Simulation summary

| formula | symmetry | system | functional | ionisation energy [eV] |
|---|---|---|---|---|
| orthorhombic AgInS$_{2}$ | Pmn2$_{1}$ | (100) facet, 8.2 Å thick layer | r2SCAN | 6.00 |
| orthorhombic KBa$_{2}$BiO$_{5}$ | Immm | (010) facet, 12.9 Å thick layer | PBEsol | 4.85 |
| tetragonal Pb$_{4}$CdS$_{5}$ | I4 | (110) facet, 6.5 Å thick layer | TM | 4.70 |
| orthorhombic DySBr | Pmmn | 2D sheet, layer count 1 | r2SCAN+D3(BJ) | 6.71 |